We ran ωB97X-D3(BJ) on gaseous GeCl3(OSiMe3) (name: trichloro(trimethylsiloxy)germane) and found that its largest Cl–Ge–O bond angle is 111 deg.